Task: estimate the r²SCAN result for RbK2P(1 1 1) (space group Fm-3m).
Answer: surface energy 0.21 J/m²

Task: estimate the r²SCAN result for the (110) surface of VO(AsO4) (space group Cc) (remark: may be polar).
Answer: surface energy 0.44 J/m²

Q: What does r²SCAN give for HfZr3Re6Zn2(0001) (space group P3m1)?
A: The surface energy is 2.36 J/m².

Q: What does GGA-PBEsol give for the (110) surface of NaBaTaReO6 (space group F-43m)?
A: The surface energy is 1.50 J/m².